Task: estimate the ωB97M-V//r2SCAN+rVV10 result for the reaction O-H* + Hf(NMe2)4 → O-Hf(NMe2)3* + HNMe2 (with further changes of bonds; Hf(NMe2)4 = tetrakis(dimethylamido)hafnium) on amorphous Si2N2O substrate exposing 1.7 NH2, 3.4 OH and 3.4 NH sites per square nanometer (slab cell with a surface area of 1.18 nm²) (remark: not checked against measurements; its edge-sharing tetrahedra may be unusually reactive; one patch of a glass that a learned potential made; other bonds change too; the slab has a lower form).
Answer: reaction energy before product desorption, relative to the separated reactants -2.51 eV, reaction energy including product desorption, relative to the separated reactants -1.90 eV and desorption energy of the gaseous by-product 0.61 eV

Task: estimate the ωB97M-V//ωB97X-D3(BJ) (ωB97X-V for some structures) result for the gas-phase ligand exchange Ru(C2H5)Cp(CO)2 + AlH3 → RuH(C2H5)(CO)2 + AlH2Cp (remark: not checked against measurements).
Answer: ΔH_rxn at 298 K 101.5 kJ/mol, Gibbs free energy of reaction at 100 °C and 1 bar 84.1 kJ/mol, Gibbs free energy of reaction at 200 °C and 1 bar 79.2 kJ/mol, Gibbs free energy of reaction at 300 °C and 1 bar 74.3 kJ/mol and Gibbs free energy of reaction at 400 °C and 1 bar 69.3 kJ/mol

Task: estimate the r2SCAN on r2SCAN+rVV10 geometries result for an N atom (in C6H19N2Si, which has no bond to the surface; bonded to 2 C and Si) of reacted SiMe2(NMe2)2 (turned into C6H19N2Si (with H from the slab, with no bond to the surface)) on (111) surface of TiN with a full oxygen overlayer where the next nitrogen layer would lie and hydrogen on every third oxygen atom (adsorbed at an areal density of 1.08/nm²) (remark: an idealized termination; other products may be lower; the hole is probably overscreened in this small cell; a charge-transfer final state, so the main line may lie higher).
Answer: q_Bader(N) with the core hole (hole charge included) -1.35 e and core-hole-induced increase in the adsorbate's Bader electron count (overestimates CT) 0.64

Task: estimate the RPBE on rescaled r2SCAN geometries result for an isolated 0.75 nm thick (110) slab of cobalt disilicide (Fm-3m, cubic) (4-atomic-layer slab, ordered F adsorption on the top side at a coverage of 5 × 10¹⁴ atoms/cm², conduction along [001] at 300 K) (remark: not checked against measurements).
Answer: ballistic conductance per unit width at E − EF = -0.2 eV 3.66 G₀/nm, ballistic conductance per unit width at E − EF = -0.1 eV 3.43 G₀/nm, ballistic conductance per unit width at E − EF = +0.1 eV 3.39 G₀/nm and ballistic conductance per unit width at E − EF = +0.2 eV 3.14 G₀/nm

Q: What does B3LYP-D4/C-PCM with no outer waters give for the dication [Cu(NH3)(H2O)4]²⁺ in water (square pyramidal, doublet)?
A: The highest normal-mode frequency (harmonic) is 3832 cm-1.

Q: What does rev-vdW-DF2 give for bond scission in adsorbed SiClI2 yielding SiI2* + Cl* on the Si/Ti-terminated (131) plane of the C54 polymorph of TiSi2 (Miller indices for a < b < c) (remark: not checked against measurements)?
A: The reaction energy with each species adsorbed separately is -0.36 eV.

Task: estimate the DD-r2SCAN result for the Mn_Zn defect in zinc(II) oxide (energetically preferred configuration in each charge state) (remark: not checked against measurements).
Answer: lowest principal value of the force dipole tensor at defect charge q = +1, Fermi level at the top of the valence band (positive when it dilates the crystal) -0.1 eV, P2 (principal elastic dipole components ordered P1 ≤ P2 ≤ P3, positive = expansive), q = +1, EF = E_VBM 4.0 eV and highest principal component of the elastic dipole tensor, P_max (charge state +1, Fermi level at the valence band maximum, positive for expansion of the host) 4.0 eV

Task: estimate the unimolecular rate theory on CCSD(T)//PBE0-D3(BJ) result for gaseous TiBr3 (10 Pa in 100 Pa of N2) (remark: the same calculation in ωB97M-V missed its lab check on main-group rates).
Answer: log10 of the upper limit to the total single-step unimolecular decomposition rate in s⁻¹ at 100 °C -37.1, log10 of the upper limit to the total single-step unimolecular decomposition rate in s⁻¹ at 200 °C -26.6, log10 of the upper limit to the total single-step unimolecular decomposition rate in s⁻¹ at 300 °C -19.8 and log10 of the upper limit to the total single-step unimolecular decomposition rate in s⁻¹ at 400 °C -15.2

Task: estimate the RPBE//rev-vdW-DF2 result for CH2CH(CH2)O adsorbed on Ir(211) (remark: the same calculation in rev-vdW-DF2 missed its lab check).
Answer: formation energy (gas-phase references: CH4, H2O, H2) 3.51 eV

Q: What does harmonic transition-state theory on r2SCAN+rVV10//rev-vdW-DF2 give for the H-elimination step SiHOCH(CH2N(CH3)2)(CH3)(ad) → SiOCH(CH2N(CH3)2)(CH3)(ad) + H(ad) on the Ni termination of δ-Ni2Si(100) (axis convention b < a < c) (remark: the same calculation in rev-vdW-DF2 missed its lab check on barriers; no saddle, as the path falls straight to the products)?
A: The log10 k_fwd (s⁻¹) at 200 °C is 12.6, the log10 k_fwd (s⁻¹) at 300 °C is 12.7, the log10 k_fwd (s⁻¹) at 400 °C is 12.8 and the log10 of the reverse reaction rate per site in s⁻¹ at unit coverages and 300 °C is 10.2.

Task: estimate the HSE06 on r2SCAN geometries result for the ISF lying in the (111) plane of boron arsenide (F-43m, cubic).
Answer: −eΔφ across the fault, going toward the cation face (φ = electrostatic potential) -0.067 eV

Q: What does r2SCAN+rVV10//rev-vdW-DF2 give for the reaction SiBr* + H* → HBr* + Si* on Si-terminated Mo3Si(110) (remark: not checked against measurements)?
A: The reaction energy with each species adsorbed separately is 0.82 eV.

Q: What does ωB97M-V//ωB97X-D3(BJ) give for the gas-phase dissociation RhCp(CO)(PF3)⁻ → Rh(CO)(PF3)⁻ + Cp (remark: not checked against measurements)?
A: The E_diss at 0 K is 2.38 eV.

Q: What does LAK on r2SCAN geometries give for an O atom (bonded to 3 In at 2.09 to 2.11 Å) in InGaZnO4 quenched into the amorphous state at 3 K ps⁻¹ (sample 8, generated by quenching, no defect introduced) (remark: such values missed their lab check; a learned potential made the glass)?
A: The oxygen-17 quadrupolar coupling C_Q is 2.72 MHz.

Q: What does harmonic transition-state theory on rev-vdW-DF2 give for the reaction H2O* + I* → HI* + OH* on Al-terminated γ-TiAl(110) (remark: this method missed its lab check on barriers; a lower minimum lies just before the saddle)?
A: The log10(kf/s⁻¹) at 200 °C, per site at unit coverages is 6.9, the log10(kf/s⁻¹) at 300 °C, per site at unit coverages is 7.6 and the log10(kf/s⁻¹) at 400 °C, per site at unit coverages is 8.2.

Q: What does optB88-vdW//rev-vdW-DF2 give for CO overlayer on Mo(110) (lateral cell area: 1.12 nm²) (remark: a forced packing, past saturation; lies above a mixture of thinner and denser layers in rev-vdW-DF2)?
A: The average adsorption energy per adsorbate at a coverage of 15.2 nm⁻² (negative if bound) is -1.35 eV.

Q: What does ωB97M(2)//PBE0-D3(BJ) give for the gas-phase reaction VPh4 → VPh3 + Ph (remark: not checked against measurements)?
A: The bond-breaking enthalpy at 298 K is 288.6 kJ/mol.

Task: estimate the optB88-vdW//rev-vdW-DF2 result for the reaction Mo(OH)* + H* → Mo* + H2O* on Si-terminated hexagonal MoSi2(10-11) (remark: the same calculation in rev-vdW-DF2 missed its lab check; the saddle is only one stage's, and another may be higher; DFT didn't follow the whole path).
Answer: E_act vs. separately adsorbed reactants 1.90 eV

Q: What does r2SCAN-D4//PBE0-D3(BJ) give for the gas-phase reaction Hf(OMe)3(OiPr) → Hf(OMe)2(OiPr) + OMe (remark: not checked against measurements)?
A: The bond-breaking enthalpy at 298 K is 459.3 kJ/mol.

Q: What does HSE06-D3//r2SCAN+rVV10 give for Al(CH3)3 adsorbed on the bare GaSb(110) surface (molecular adsorption, coverage 0.63 nm⁻²) (remark: the same calculation in r2SCAN+rVV10 missed its lab check; counts from the monomer, though the vapour can be largely dimers)?
A: The energy of adsorption, negative when adsorption is favorable is -1.26 eV.

Task: estimate the RPBE//rev-vdW-DF2 result for the reaction Mo(NH3)Br3* → Mo(NH2)Br3* + H* on Mo/N-terminated β-Mo2N(001) (remark: this method puts whole depositions too far uphill).
Answer: reaction energy with each species adsorbed separately -0.80 eV

Task: estimate the LAK result for N on O's site in a stack of orthorhombic Hf0.5Zr0.5O2 between W(001) electrodes (1.8 Å from the electrode's outer plane at interface 2, at a site bonded to 1 W + 2 Zr, 7.5×10¹³ per cm²) (remark: one site in one model).
Answer: number of electrons transferred from the defect to the electrode (Bader) -0.24 and net Bader charge of the N atom -1.59 e

Task: estimate the rev-vdW-DF2//r2SCAN+rVV10 result for Pt(MeCp)Me3 adsorbed on a free monolayer of MoS2 (coverage 0.72 per nm², intact) (remark: not checked against measurements).
Answer: energy of adsorption, negative when adsorption is favorable -0.54 eV

Q: What does PBEsol + Landauer transport give for the CsCl-type RuAl Σ3 (112)[1-10] symmetric tilt boundary with Sn replacing Ru (4.59 solutes per nm² of boundary) (remark: the same calculation in r2SCAN missed its lab check on pure metals' clean boundaries; the solute changed the boundary's structure; may not be converged)?
A: The solute contribution to the specific grain boundary resistance is 1.21 fΩ m², the resistance-area product is 1.83 fΩ m², the mean electron reflection probability is 71.4 % and the ballistic Landauer conductance per unit area is 0.3903 ×10¹⁵ S/m².